- wurtzite-derived beryllium silicon nitride(010), 11.5 Å film: DFT-PBEsol electron affinity 3.07 eV
- monoclinic yttrium niobate(010) [P2/c, #13], 5.4 Å film: HSEsol electron affinity 2.64 eV